Relaxed structures from a DFT study of Sc on Al's site in Ga3AlAs4 (P-43m)

They can include metastable forms and reference structures, such as a clean host or a free molecule. Learned potentials proposed many of the starting structures, and made any amorphous part.

A periodic cell (Al5As24Ga18Sc), relaxed in r2SCAN with forces of up to 0.19 eV/Å left:
48
Lattice="-5.6712 -5.6712 5.6712 -5.6712 5.6712 5.6712 -5.6712 0 -11.3425" pbc="T T T"
As -7.076 1.392 -7.109
Ga -8.482 -2.809 -5.669
Al -5.665 -0.001 -5.685
Ga -8.485 2.789 -5.678
As -7.069 -1.397 -4.253
As -9.933 1.411 -4.252
As -4.277 1.427 -4.274
As -9.86 -4.175 -4.179
Ga -2.871 0.003 -2.866
Ga -11.342 -2.805 -2.807
Ga -5.675 -2.835 -2.833
Ga -8.516 -0.005 -2.84
Ga -11.35 2.799 -2.803
Ga -5.684 2.837 -2.837
As -7.088 -4.244 -1.401
As -9.934 -1.39 -1.391
As -4.253 -1.426 -1.419
As -12.77 1.392 -1.392
As -7.096 1.416 -1.428
As -9.925 4.244 -1.417
Ga -8.516 -2.83 -0.001
Al -11.356 0 0.032
Al -5.675 0.002 -0.03
Ga -8.515 2.822 -0.002
As -12.775 -1.427 1.421
As -7.097 -1.388 1.388
As -9.933 1.418 1.427
As -4.257 1.397 1.393
As -7.106 4.243 1.418
Ga -5.682 -2.799 2.8
Ga -8.514 -0.004 2.836
Ga -2.868 -0.018 2.849
Ga -5.676 2.805 2.807
Ga -14.164 0 2.86
As -7.175 -4.166 4.166
As -4.204 4.178 4.203
As -9.962 -1.393 4.252
As -4.275 -1.419 4.27
As -7.097 1.412 4.25
Sc -5.694 -5.653 5.675
Ga -8.548 -2.804 5.661
Al -11.373 -0.001 5.684
Al -5.682 0.003 5.673
Ga -8.541 2.793 5.678
As -7.085 -1.423 7.076
As -9.955 1.39 7.102
As -7.162 4.164 7.157
Ga -8.491 -0.015 8.488

A periodic cell (Al5As24Ga18Sc, charge +2), relaxed in r2SCAN with forces of up to 0.17 eV/Å left:
48
Lattice="-5.6712 -5.6712 5.6712 -5.6712 5.6712 5.6712 -5.6712 0 -11.3425" pbc="T T T"
As -7.102 1.383 -7.111
Ga -8.442 -2.796 -5.722
Al -5.653 0.001 -5.691
Ga -8.519 2.802 -5.706
Sc -11.273 -5.524 -5.607
As -9.945 1.425 -4.273
As -7.061 -1.378 -4.238
As -9.717 -4.063 -4.061
Ga -8.539 0.006 -2.873
Ga -2.874 -0.022 -2.864
Ga -5.69 2.813 -2.859
Ga -11.374 -2.797 -2.794
Ga -11.356 2.814 -2.841
As -7.064 -4.22 -1.37
As -9.913 -1.376 -1.393
As -4.258 -1.428 -1.421
As -12.769 1.382 -1.436
As -7.095 1.416 -1.415
As -9.936 4.233 -1.416
Ga -8.515 -2.823 0.008
Al -11.347 -0.001 0.027
Al -5.687 -0.025 -0.028
Ga -8.526 2.806 -0.001
As -9.951 -4.242 1.39
As -12.779 -1.431 1.398
As -7.107 -1.389 1.415
As -9.946 1.418 1.423
As -4.264 1.382 1.412
As -7.118 4.227 1.425
Ga -5.688 -2.825 2.813
Ga -2.865 -0.051 2.838
Ga -11.351 2.826 2.838
Ga -5.682 2.799 2.822
Ga -14.139 -0.053 2.88
Ga -8.519 -0.01 2.86
As -7.197 -4.188 4.159
As -9.969 -1.413 4.239
As -7.122 1.425 4.247
As -4.253 4.199 4.208
As -4.286 -1.424 4.262
Ga -8.554 -2.84 5.666
Al -11.374 -0.042 5.692
Al -5.697 0.005 5.658
Ga -8.542 2.801 5.686
As -7.094 -1.432 7.058
As -9.95 1.39 7.104
As -7.13 4.212 7.097
Ga -8.511 -0.06 8.497

A periodic cell (Al5As24Ga18Sc, charge -2, atomic moments summing to 0.9 μB), relaxed in r2SCAN:
48
Lattice="-5.6712 -5.6712 5.6712 -5.6712 5.6712 5.6712 -5.6712 0 -11.3425" pbc="T T T"
Sc -5.69 0.006 -11.316
As -7.069 1.397 -7.117
Ga -8.484 -2.811 -5.656
Al -5.659 0.01 -5.695
Ga -8.489 2.806 -5.702
As -7.061 -1.374 -4.257
As -9.931 1.415 -4.263
As -9.829 -4.181 -4.165
Ga -14.147 -0.021 -2.857
Ga -2.866 0.007 -2.874
Ga -11.316 -2.808 -2.819
Ga -5.675 -2.818 -2.834
Ga -8.509 0.015 -2.844
Ga -11.354 2.795 -2.805
As -7.068 -4.238 -1.386
As -9.925 -1.37 -1.388
As -4.252 -1.419 -1.421
As -12.768 1.389 -1.385
As -7.087 1.429 -1.428
As -9.922 4.253 -1.419
Ga -8.507 -2.813 -0.003
Al -11.348 0.005 0.037
Al -5.671 0.008 -0.034
Ga -8.509 2.843 -0.003
As -9.945 -4.239 1.385
As -12.763 -1.425 1.42
As -7.089 -1.373 1.388
As -9.931 1.432 1.426
As -4.245 1.397 1.382
As -7.096 4.249 1.415
Ga -11.34 -2.821 2.831
Ga -5.688 -2.809 2.812
Ga -8.508 0.014 2.835
Ga -5.652 2.807 2.808
Ga -14.141 0.004 2.87
Ga -2.87 -0.016 2.853
As -7.17 -4.184 4.161
As -9.957 -1.373 4.253
As -4.275 -1.423 4.275
As -7.082 1.413 4.253
Ga -8.525 -2.809 5.64
Al -11.359 0.007 5.694
Al -5.674 -0.007 5.67
Ga -8.534 2.792 5.684
As -7.067 -1.427 7.065
As -9.945 1.392 7.112
As -7.177 4.16 7.178
As -9.863 -1.475 9.854

A periodic cell (Al5As24Ga18Sc, charge -4), relaxed in r2SCAN:
48
Lattice="-5.6712 -5.6712 5.6712 -5.6712 5.6712 5.6712 -5.6712 0 -11.3425" pbc="T T T"
Sc -5.706 0.015 -11.282
As -9.954 -1.425 -7.055
As -7.064 1.396 -7.141
Ga -8.477 -2.82 -5.67
Al -5.657 0.029 -5.709
Ga -8.479 2.832 -5.73
As -12.708 -1.451 -4.303
As -7.063 -1.346 -4.277
As -9.93 1.44 -4.285
As -9.787 -4.209 -4.168
Ga -5.68 -2.795 -2.855
Ga -14.107 -0.039 -2.878
Ga -8.511 0.036 -2.863
Ga -2.872 0.005 -2.901
Ga -11.287 -2.827 -2.842
Ga -11.347 2.812 -2.816
As -7.035 -4.218 -1.375
As -9.917 -1.355 -1.399
As -4.254 -1.412 -1.427
As -12.75 1.385 -1.392
As -7.081 1.435 -1.437
As -9.921 4.267 -1.422
Ga -8.493 -2.792 -0.017
Al -11.332 0.008 0.036
Al -5.669 0.014 -0.041
Ga -8.501 2.852 -0.015
As -9.941 -4.224 1.358
As -12.742 -1.426 1.417
As -7.082 -1.359 1.386
As -9.924 1.448 1.42
As -4.243 1.407 1.376
As -7.084 4.256 1.401
As -1.527 -1.501 1.513
Ga -11.316 -2.817 2.831
Ga -5.671 -2.814 2.803
Ga -8.495 0.035 2.826
Ga -5.636 2.833 2.821
Ga -14.098 0.001 2.888
Ga -2.885 -0.013 2.855
As -7.153 -4.21 4.137
As -9.94 -1.352 4.249
As -7.064 1.421 4.253
Ga -8.502 -2.822 5.613
Al -11.337 0.016 5.695
Al -5.667 -0.006 5.668
Ga -8.537 2.79 5.673
As -9.923 1.378 7.118
As -9.867 -1.41 9.864

A periodic cell (Al5As24Ga18Sc, charge -3, atomic moments summing to 0.4 μB), relaxed in r2SCAN with forces of up to 0.16 eV/Å left:
48
Lattice="-5.6712 -5.6712 5.6712 -5.6712 5.6712 5.6712 -5.6712 0 -11.3425" pbc="T T T"
Sc -5.704 0.034 -11.306
As -9.953 -1.41 -7.056
As -7.067 1.388 -7.13
Ga -8.484 -2.809 -5.66
Al -5.663 0.014 -5.704
Ga -8.487 2.815 -5.721
As -7.065 -1.364 -4.261
As -9.931 1.43 -4.27
As -9.822 -4.205 -4.17
Ga -14.143 -0.04 -2.853
Ga -2.874 -0.002 -2.884
Ga -11.314 -2.809 -2.83
Ga -5.686 -2.823 -2.841
Ga -8.52 0.025 -2.848
Ga -11.357 2.804 -2.808
As -7.055 -4.228 -1.368
As -9.925 -1.374 -1.388
As -4.254 -1.433 -1.42
As -12.764 1.378 -1.383
As -7.088 1.427 -1.424
As -9.924 4.248 -1.416
Ga -8.509 -2.821 0
Al -11.352 -0.005 0.039
Al -5.668 0 -0.033
Ga -8.51 2.829 -0.003
As -9.959 -4.235 1.377
As -12.762 -1.443 1.421
As -7.094 -1.372 1.39
As -9.939 1.435 1.425
As -4.244 1.389 1.377
As -7.091 4.239 1.411
As -1.495 -1.488 1.493
Ga -11.333 -2.834 2.841
Ga -5.678 -2.801 2.809
Ga -8.503 0.027 2.839
Ga -5.643 2.817 2.815
Ga -14.126 0.001 2.88
Ga -2.873 -0.029 2.85
As -7.164 -4.201 4.149
As -9.954 -1.367 4.255
As -7.077 1.421 4.256
Ga -8.518 -2.81 5.635
Al -11.352 0.007 5.703
Al -5.675 -0.001 5.674
Ga -8.537 2.793 5.693
As -7.064 -1.42 7.059
As -9.941 1.376 7.122
As -9.891 -1.433 9.881

A periodic cell (Al5As24Ga18Sc, charge -1, atomic moments summing to 0.5 μB), relaxed in r2SCAN with forces of up to 0.15 eV/Å left:
48
Lattice="-5.6712 -5.6712 5.6712 -5.6712 5.6712 5.6712 -5.6712 0 -11.3425" pbc="T T T"
As -7.068 1.384 -7.119
Ga -8.484 -2.796 -5.662
Al -5.662 0.002 -5.695
Ga -8.49 2.79 -5.7
As -7.062 -1.385 -4.252
As -9.932 1.409 -4.256
As -4.282 1.429 -4.278
As -9.85 -4.175 -4.177
Ga -2.866 0.004 -2.863
Ga -11.337 -2.796 -2.815
Ga -5.677 -2.839 -2.834
Ga -14.174 -0.029 -2.837
Ga -8.519 0.003 -2.84
Ga -11.362 2.792 -2.805
Ga -5.684 2.832 -2.837
As -7.081 -4.241 -1.39
As -9.934 -1.384 -1.385
As -4.251 -1.435 -1.419
As -12.776 1.385 -1.382
As -7.095 1.419 -1.423
As -9.926 4.236 -1.419
Ga -8.517 -2.832 0
Al -11.364 -0.005 0.035
Al -5.67 -0.001 -0.033
Ga -8.516 2.819 0.001
As -12.78 -1.44 1.418
As -7.099 -1.383 1.382
As -9.94 1.419 1.424
As -4.249 1.388 1.377
As -7.103 4.235 1.42
Ga -5.687 -2.791 2.805
Ga -8.513 0.004 2.837
Ga -2.86 -0.028 2.837
Ga -5.661 2.797 2.806
Ga -14.162 0.004 2.859
As -7.173 -4.17 4.165
As -9.971 -1.382 4.25
As -4.217 4.18 4.206
As -4.274 -1.403 4.269
As -7.095 1.409 4.25
Sc -5.695 -5.645 5.683
Ga -8.543 -2.794 5.651
Al -11.371 0.001 5.697
Al -5.683 0.001 5.672
Ga -8.543 2.786 5.69
As -7.09 -1.405 7.077
As -9.96 1.381 7.115
As -7.157 4.162 7.151

A periodic cell (Al11As48Ga36Sc), relaxed in r2SCAN:
96
Lattice="5.6712 11.3425 5.6712 5.6712 5.6712 -11.3425 -5.6712 11.3425 -5.6712" pbc="T T T"
As 1.414 15.598 -12.758
As 4.252 24.103 -12.76
Al 0.006 11.345 -11.336
Ga 2.837 14.18 -11.343
Al -0.001 17.014 -11.343
Ga 2.835 19.853 -11.337
Sc 5.673 28.347 -11.339
As 4.254 9.928 -9.926
As 1.422 12.762 -9.925
As -1.418 15.598 -9.928
As 4.255 15.595 -9.925
As 1.416 18.43 -9.926
As 7.072 18.433 -9.94
As 4.256 21.273 -9.925
As 7.087 24.105 -9.925
Ga 0.004 8.504 -8.509
Ga 5.675 8.537 -8.479
Ga 2.836 11.342 -8.506
Ga -0.003 14.174 -8.512
Ga 5.672 14.178 -8.504
Ga 2.838 17.013 -8.508
Ga 5.67 19.851 -8.507
Ga 2.834 22.68 -8.502
Ga 5.663 25.493 -8.476
As 4.253 7.088 -7.089
As 1.414 9.927 -7.087
As 7.087 9.95 -7.063
As -1.418 12.76 -7.088
As 4.251 12.76 -7.088
As 1.419 15.588 -7.099
As 7.087 15.595 -7.085
As 4.256 18.43 -7.09
As 1.412 21.268 -7.086
As 7.072 21.288 -7.094
As 4.248 24.082 -7.066
Ga 2.833 2.832 -5.667
Al 0.003 5.676 -5.664
Ga 2.829 8.502 -5.674
Al -0.001 11.344 -5.671
Al 5.648 11.34 -5.659
Ga 8.473 14.146 -5.662
Ga -2.808 14.209 -5.666
Ga 2.834 14.177 -5.672
Al 0.012 17.012 -5.692
Al 5.672 17.014 -5.672
Ga 2.837 19.85 -5.677
Ga 8.481 19.877 -5.676
As -1.416 9.927 -4.256
As 4.241 9.917 -4.251
As 1.415 12.759 -4.254
As -1.393 15.621 -4.255
As 4.255 15.597 -4.258
As 1.427 18.41 -4.279
As 7.091 18.429 -4.255
As 4.277 21.259 -4.273
As 1.416 7.09 -4.248
As 7.061 12.737 -4.243
As -4.179 12.84 -4.178
As 9.841 15.517 -4.174
Ga 0.006 19.817 -2.868
Ga 2.867 22.678 -2.864
Ga -2.838 5.674 -2.837
Ga 2.836 5.67 -2.834
Ga -0.002 8.509 -2.833
Ga 5.669 8.506 -2.837
Ga -2.811 11.348 -2.81
Ga 2.832 11.342 -2.832
Ga 0.004 14.182 -2.835
Ga 5.665 14.178 -2.833
Ga 2.839 17.009 -2.836
Ga 8.476 17.006 -2.803
As 1.496 21.188 -1.5
As 1.415 4.257 -1.416
As -1.418 7.087 -1.417
As 4.253 7.089 -1.419
As 1.417 9.923 -1.415
As -1.4 12.766 -1.399
As 4.251 12.759 -1.414
As 1.416 15.601 -1.413
As 7.067 15.588 -1.392
As 4.274 18.414 -1.423
Al 0 5.673 0
Ga 2.837 8.506 0.002
Al 0 11.335 0.001
Al 5.67 11.344 0.002
Ga 2.835 14.18 0.001
Al -0.001 17.018 0.001
Ga 2.864 19.823 -0.006
As 1.416 7.088 1.418
As 4.256 9.925 1.416
As 7.086 12.758 1.421
As 4.248 15.618 1.401
Ga 2.835 5.672 2.836
Ga 2.812 11.343 2.813
Ga 5.664 14.206 2.811
As 4.18 12.834 4.182

A periodic cell (Al5As24Ga18Sc), relaxed in HSE06:
48
Lattice="-5.6712 -5.6712 5.6712 -5.6712 5.6712 5.6712 -5.6712 0 -11.3425" pbc="T T T"
As -7.08 1.394 -7.102
Ga -8.481 -2.805 -5.667
Al -5.665 -0.002 -5.685
Ga -8.488 2.797 -5.677
As -7.07 -1.396 -4.251
As -9.931 1.41 -4.253
As -9.848 -4.167 -4.166
Ga -2.874 0.001 -2.871
Ga -11.346 -2.802 -2.805
Ga -5.674 -2.835 -2.833
Ga -8.514 -0.003 -2.838
Ga -11.349 2.797 -2.803
Ga -5.684 2.838 -2.839
As -7.083 -4.245 -1.398
As -9.933 -1.391 -1.394
As -4.258 -1.421 -1.42
As -12.772 1.393 -1.393
As -7.096 1.42 -1.428
As -9.926 4.243 -1.416
Ga -8.515 -2.828 -0.002
Al -11.354 0 0.027
Al -5.68 0.003 -0.028
Sc -0.017 0.014 0.005
Ga -8.515 2.825 0
As -9.948 -4.243 1.394
As -12.773 -1.424 1.42
As -7.099 -1.39 1.392
As -9.935 1.417 1.425
As -4.258 1.394 1.391
As -7.103 4.244 1.416
Ga -5.686 -2.801 2.802
Ga -8.516 0 2.837
Ga -5.679 2.799 2.803
Ga -14.159 0 2.866
Ga -2.869 -0.017 2.851
As -7.183 -4.167 4.162
As -4.197 4.163 4.184
As -9.96 -1.394 4.251
As -4.274 -1.421 4.267
As -7.096 1.41 4.253
Ga -8.549 -2.805 5.661
Al -11.366 -0.001 5.686
Al -5.679 0.001 5.671
Ga -8.546 2.794 5.673
As -7.086 -1.419 7.073
As -9.952 1.394 7.105
As -7.172 4.153 7.164
Ga -8.493 -0.016 8.491

A periodic cell (Al5As24Ga18Sc, charge -1, net moment 1 μB), relaxed in HSE06:
48
Lattice="-5.6712 -5.6712 5.6712 -5.6712 5.6712 5.6712 -5.6712 0 -11.3425" pbc="T T T"
As -7.066 1.388 -7.116
Ga -8.485 -2.796 -5.659
Al -5.661 0.002 -5.695
Ga -8.491 2.788 -5.697
As -7.061 -1.387 -4.253
As -9.93 1.403 -4.253
As -9.843 -4.166 -4.17
Ga -2.863 0.005 -2.86
Ga -11.334 -2.796 -2.815
Ga -5.675 -2.834 -2.83
Ga -8.516 -0.001 -2.838
Ga -11.365 2.788 -2.806
Ga -5.686 2.837 -2.842
As -7.084 -4.241 -1.392
As -9.936 -1.383 -1.385
As -4.248 -1.432 -1.418
As -12.777 1.386 -1.379
As -7.096 1.423 -1.426
As -9.929 4.237 -1.424
Ga -8.517 -2.826 -0.001
Al -11.362 -0.002 0.037
Al -5.671 0 -0.036
Sc -0.02 0.016 0.01
Ga -8.516 2.826 -0.001
As -9.948 -4.242 1.394
As -12.782 -1.435 1.418
As -7.096 -1.382 1.383
As -9.938 1.423 1.426
As -4.251 1.388 1.377
As -7.103 4.235 1.423
Ga -5.692 -2.793 2.808
Ga -8.516 0 2.836
Ga -2.858 -0.023 2.838
Ga -5.66 2.793 2.806
Ga -14.165 0.005 2.858
As -7.181 -4.163 4.162
As -7.098 1.403 4.249
As -4.202 4.166 4.191
As -9.972 -1.385 4.251
As -4.272 -1.405 4.265
Ga -8.544 -2.796 5.65
Al -11.373 0.001 5.696
Al -5.682 -0.001 5.672
Ga -8.541 2.784 5.69
As -7.092 -1.407 7.079
As -9.963 1.385 7.112
As -7.169 4.151 7.163
Ga -8.504 -0.024 8.505

A periodic cell (Al5As24Ga18Sc, charge -2, net moment 2 μB), relaxed in HSE06:
48
Lattice="-5.6712 -5.6712 5.6712 -5.6712 5.6712 5.6712 -5.6712 0 -11.3425" pbc="T T T"
Sc -5.689 0.01 -11.32
As -9.946 -1.416 -7.066
As -7.06 1.389 -7.116
Ga -8.488 -2.813 -5.658
Al -5.651 0.008 -5.69
Ga -8.488 2.802 -5.708
As -7.062 -1.375 -4.261
As -9.929 1.421 -4.261
As -9.835 -4.188 -4.171
Ga -14.152 -0.021 -2.851
Ga -2.866 0.005 -2.876
Ga -11.32 -2.81 -2.826
Ga -5.671 -2.809 -2.834
Ga -8.51 0.011 -2.843
Ga -11.365 2.793 -2.808
As -7.069 -4.228 -1.389
As -9.932 -1.372 -1.392
As -4.242 -1.42 -1.416
As -12.769 1.381 -1.377
As -7.089 1.432 -1.43
As -9.927 4.248 -1.426
Ga -8.506 -2.801 -0.003
Al -11.346 0.002 0.043
Al -5.673 0.004 -0.04
Ga -8.508 2.847 -0.003
As -9.942 -4.229 1.386
As -12.773 -1.426 1.416
As -7.083 -1.374 1.392
As -9.928 1.435 1.427
As -4.246 1.388 1.376
As -7.09 4.244 1.422
Ga -11.345 -2.815 2.83
Ga -5.684 -2.811 2.818
Ga -8.507 0.012 2.836
Ga -2.864 -0.015 2.848
Ga -5.645 2.803 2.812
Ga -14.143 0.005 2.871
As -7.167 -4.19 4.163
As -9.954 -1.376 4.256
As -7.085 1.418 4.256
Ga -8.523 -2.813 5.642
Al -11.366 0.004 5.689
Al -5.673 0 5.672
Ga -8.535 2.791 5.695
As -7.069 -1.422 7.062
As -9.954 1.381 7.113
As -7.167 4.172 7.166
As -9.869 -1.469 9.863

A periodic cell (Al5As24Ga18Sc, charge -4), relaxed in HSE06:
48
Lattice="-5.6712 -5.6712 5.6712 -5.6712 5.6712 5.6712 -5.6712 0 -11.3425" pbc="T T T"
Sc -5.704 0.015 -11.292
As -9.952 -1.423 -7.059
As -7.062 1.396 -7.134
Ga -8.482 -2.823 -5.671
Al -5.655 0.023 -5.704
Ga -8.482 2.833 -5.73
As -12.71 -1.442 -4.3
As -7.064 -1.357 -4.275
As -9.927 1.441 -4.286
As -9.799 -4.217 -4.174
Ga -14.113 -0.033 -2.873
Ga -8.509 0.035 -2.861
Ga -2.87 0.001 -2.902
Ga -11.294 -2.828 -2.845
Ga -5.673 -2.793 -2.849
Ga -11.349 2.814 -2.822
As -7.04 -4.213 -1.376
As -9.918 -1.363 -1.405
As -4.245 -1.411 -1.421
As -12.748 1.383 -1.391
As -7.078 1.44 -1.438
As -9.923 4.262 -1.427
Ga -8.494 -2.789 -0.011
Al -11.329 0.004 0.034
Al -5.672 0.011 -0.041
Ga -8.5 2.853 -0.014
As -9.943 -4.221 1.363
As -12.75 -1.424 1.41
As -7.079 -1.363 1.394
As -9.924 1.449 1.419
As -4.244 1.401 1.373
As -7.077 4.254 1.402
As -1.516 -1.486 1.503
Ga -11.321 -2.81 2.827
Ga -5.671 -2.819 2.81
Ga -8.495 0.037 2.83
Ga -5.633 2.834 2.819
Ga -14.102 0.001 2.886
Ga -2.881 -0.01 2.853
As -7.155 -4.217 4.143
As -9.935 -1.361 4.251
As -7.064 1.428 4.254
Ga -8.499 -2.823 5.623
Al -11.34 0.014 5.688
Al -5.666 -0.004 5.666
Ga -8.533 2.794 5.679
As -9.929 1.377 7.115
As -9.869 -1.408 9.865

A periodic cell (Al5As24Ga18Sc, charge -3, net moment 1 μB), relaxed in HSE06:
48
Lattice="-5.6712 -5.6712 5.6712 -5.6712 5.6712 5.6712 -5.6712 0 -11.3425" pbc="T T T"
As -7.071 1.391 -7.125
Ga -8.484 -2.81 -5.662
Al -5.668 0.014 -5.701
Ga -8.484 2.816 -5.708
As -7.066 -1.372 -4.258
As -9.93 1.423 -4.267
As -9.816 -4.196 -4.163
Ga -14.144 -0.034 -2.851
Ga -2.872 -0.002 -2.883
Ga -11.316 -2.81 -2.827
Ga -5.681 -2.824 -2.837
Ga -8.515 0.023 -2.847
Ga -11.352 2.807 -2.808
As -7.059 -4.228 -1.371
As -9.924 -1.377 -1.392
As -4.255 -1.426 -1.42
As -12.761 1.383 -1.387
As -7.087 1.428 -1.424
As -9.924 4.249 -1.414
Ga -8.508 -2.817 0
Al -11.349 -0.002 0.033
Al -5.669 0.003 -0.028
Sc -0.031 0.024 0.032
Ga -8.511 2.827 -0.002
As -9.954 -4.233 1.377
As -12.759 -1.434 1.421
As -7.092 -1.374 1.393
As -9.938 1.432 1.426
As -4.247 1.394 1.382
As -7.093 4.241 1.409
As -1.506 -1.498 1.502
Ga -11.337 -2.834 2.835
Ga -5.679 -2.804 2.809
Ga -8.504 0.025 2.839
Ga -2.872 -0.025 2.849
Ga -5.65 2.82 2.814
Ga -14.13 0 2.879
As -7.175 -4.191 4.145
As -9.955 -1.373 4.251
As -4.279 -1.414 4.28
As -7.08 1.418 4.255
Ga -8.522 -2.807 5.639
Al -11.35 0.008 5.7
Al -5.676 -0.006 5.672
Ga -8.538 2.797 5.685
As -7.066 -1.422 7.064
As -9.938 1.381 7.116
As -9.873 -1.45 9.869

A periodic cell (Al5As24Ga18Sc), relaxed in DD-RSH-CAM with forces of up to 0.11 eV/Å left:
48
Lattice="-5.6712 -5.6712 5.6712 -5.6712 5.6712 5.6712 -5.6712 0 -11.3425" pbc="T T T"
As -7.076 1.39 -7.101
Ga -8.479 -2.804 -5.667
Al -5.664 -0.002 -5.686
Ga -8.487 2.795 -5.677
As -7.066 -1.393 -4.253
As -9.934 1.408 -4.256
As -4.28 1.426 -4.28
As -9.847 -4.166 -4.166
Ga -2.875 0 -2.872
Ga -11.346 -2.8 -2.804
Ga -5.674 -2.835 -2.833
Ga -8.515 -0.003 -2.838
Ga -11.349 2.795 -2.801
Ga -5.684 2.838 -2.839
As -7.08 -4.247 -1.395
As -9.935 -1.387 -1.389
As -4.26 -1.419 -1.417
As -12.77 1.389 -1.389
As -7.094 1.418 -1.426
As -9.928 4.245 -1.415
Ga -8.515 -2.828 -0.002
Al -11.354 0 0.029
Al -5.68 0.004 -0.03
Ga -8.515 2.824 0
As -12.771 -1.422 1.417
As -7.096 -1.386 1.387
As -9.937 1.415 1.423
As -4.26 1.391 1.387
As -7.101 4.246 1.414
Ga -5.685 -2.799 2.801
Ga -8.515 -0.001 2.837
Ga -5.679 2.798 2.802
Ga -14.157 -0.001 2.867
Ga -2.87 -0.017 2.852
As -7.183 -4.166 4.161
As -4.197 4.163 4.186
As -9.964 -1.39 4.253
As -4.278 -1.419 4.271
As -7.093 1.408 4.255
Sc -5.689 -5.656 5.677
Ga -8.55 -2.803 5.661
Al -11.367 -0.001 5.687
Al -5.679 0.002 5.671
Ga -8.547 2.792 5.673
As -7.083 -1.417 7.07
As -9.955 1.39 7.103
As -7.172 4.153 7.164
Ga -8.492 -0.016 8.49

A periodic cell (Al5As24Ga18Sc, charge -1, net moment 1 μB), relaxed in DD-RSH-CAM:
48
Lattice="-5.6712 -5.6712 5.6712 -5.6712 5.6712 5.6712 -5.6712 0 -11.3425" pbc="T T T"
As -7.069 1.386 -7.112
Ga -8.48 -2.796 -5.665
Al -5.665 0.002 -5.693
Ga -8.488 2.792 -5.69
As -7.061 -1.388 -4.252
As -9.933 1.404 -4.257
As -4.283 1.427 -4.28
As -9.841 -4.167 -4.169
Ga -2.867 0.002 -2.865
Ga -11.339 -2.795 -2.812
Ga -5.676 -2.839 -2.831
Ga -14.172 -0.026 -2.84
Ga -8.516 0.003 -2.839
Ga -11.356 2.792 -2.803
Ga -5.686 2.832 -2.84
As -7.079 -4.244 -1.387
As -9.935 -1.385 -1.386
As -4.255 -1.428 -1.418
As -12.772 1.384 -1.383
As -7.093 1.418 -1.421
As -9.929 4.242 -1.417
Ga -8.517 -2.831 0
Al -11.361 -0.003 0.031
Al -5.672 0 -0.031
Ga -8.517 2.821 -0.001
As -12.775 -1.431 1.416
As -7.097 -1.383 1.384
As -9.942 1.419 1.422
As -4.254 1.387 1.379
As -7.102 4.239 1.415
Ga -5.686 -2.791 2.802
Ga -8.515 0.004 2.837
Ga -2.862 -0.026 2.84
Ga -5.668 2.798 2.804
Ga -14.16 0.002 2.862
As -7.181 -4.164 4.159
As -4.207 4.17 4.196
As -9.971 -1.386 4.25
As -4.276 -1.405 4.27
As -7.093 1.403 4.252
Sc -5.693 -5.65 5.683
Ga -8.547 -2.794 5.654
Al -11.368 0.001 5.695
Al -5.682 -0.001 5.673
Ga -8.544 2.788 5.682
As -7.088 -1.407 7.075
As -9.959 1.383 7.108
As -7.167 4.153 7.161

A periodic cell (Al5As24Ga18Sc, charge -2, net moment 2 μB), relaxed in DD-RSH-CAM:
48
Lattice="-5.6712 -5.6712 5.6712 -5.6712 5.6712 5.6712 -5.6712 0 -11.3425" pbc="T T T"
Sc -5.69 0.013 -11.319
As -7.063 1.387 -7.113
Ga -8.485 -2.812 -5.663
Al -5.655 0.008 -5.689
Ga -8.486 2.805 -5.703
As -7.063 -1.377 -4.262
As -9.931 1.421 -4.264
As -9.833 -4.187 -4.169
Ga -14.148 -0.022 -2.853
Ga -2.87 0.003 -2.88
Ga -11.325 -2.809 -2.823
Ga -5.671 -2.814 -2.834
Ga -8.51 0.013 -2.844
Ga -11.358 2.797 -2.806
As -7.065 -4.23 -1.384
As -9.932 -1.373 -1.393
As -4.248 -1.417 -1.414
As -12.764 1.379 -1.379
As -7.086 1.43 -1.426
As -9.928 4.252 -1.421
Ga -8.506 -2.805 -0.003
Al -11.344 0.001 0.039
Al -5.675 0.004 -0.036
Ga -8.509 2.842 -0.003
As -9.947 -4.23 1.383
As -12.768 -1.423 1.413
As -7.083 -1.375 1.393
As -9.931 1.432 1.424
As -4.25 1.387 1.378
As -7.088 4.248 1.417
Ga -11.344 -2.818 2.831
Ga -5.679 -2.81 2.814
Ga -8.506 0.014 2.837
Ga -5.651 2.806 2.81
Ga -14.138 0.003 2.874
Ga -2.868 -0.015 2.85
As -7.168 -4.19 4.16
As -9.953 -1.377 4.256
As -4.279 -1.415 4.28
As -7.081 1.419 4.258
Ga -8.525 -2.813 5.647
Al -11.362 0.003 5.688
Al -5.673 0.002 5.672
Ga -8.537 2.793 5.688
As -7.065 -1.42 7.059
As -9.951 1.379 7.109
As -7.168 4.172 7.166
As -9.87 -1.467 9.864

A periodic cell (Al5As24Ga18Sc, charge -4), relaxed in DD-RSH-CAM:
48
Lattice="-5.6712 -5.6712 5.6712 -5.6712 5.6712 5.6712 -5.6712 0 -11.3425" pbc="T T T"
Sc -5.705 0.018 -11.291
As -7.063 1.396 -7.132
Ga -8.479 -2.821 -5.676
Al -5.658 0.023 -5.703
Ga -8.482 2.832 -5.725
As -12.709 -1.44 -4.302
As -7.063 -1.36 -4.275
As -9.928 1.439 -4.287
As -9.796 -4.213 -4.172
Ga -14.11 -0.031 -2.874
Ga -8.508 0.034 -2.861
Ga -2.873 0 -2.905
Ga -11.297 -2.826 -2.843
Ga -5.67 -2.796 -2.848
Ga -11.345 2.812 -2.82
As -7.037 -4.215 -1.375
As -9.921 -1.363 -1.406
As -4.247 -1.406 -1.418
As -12.743 1.381 -1.39
As -7.077 1.44 -1.435
As -9.925 4.266 -1.424
Ga -8.495 -2.79 -0.012
Al -11.327 0.004 0.034
Al -5.674 0.012 -0.04
Ga -8.501 2.852 -0.014
As -9.947 -4.221 1.361
As -12.749 -1.421 1.407
As -7.077 -1.364 1.393
As -9.924 1.447 1.417
As -4.247 1.4 1.372
As -7.076 4.256 1.401
As -1.517 -1.49 1.503
Ga -11.322 -2.811 2.827
Ga -5.668 -2.817 2.808
Ga -8.494 0.035 2.831
Ga -5.635 2.834 2.817
Ga -14.1 -0.001 2.888
Ga -2.883 -0.009 2.853
As -7.156 -4.215 4.14
As -9.936 -1.363 4.252
As -4.284 -1.42 4.285
As -7.061 1.429 4.255
Ga -8.502 -2.824 5.626
Al -11.339 0.013 5.688
Al -5.667 0 5.667
Ga -8.534 2.794 5.674
As -9.929 1.377 7.112
As -9.868 -1.41 9.865
